[r2SCAN] L12-ordered AgCu3, (1 1 1)-oriented surface, film 4.3 angstroms in thickness: specific surface energy = 1.3 J m⁻²